Calculated properties

Crystal, Symmetry, Theory, Average net Bader charge per Sc atom [e], Average net Bader charge per Zr atom [e], Average net Bader charge per Rh atom [e], Average net Bader charge per Zn atom [e]
ScZrRhZn, "P4mm, no. 99", r2SCAN, 1.52, 1.38, -1.75, -1.15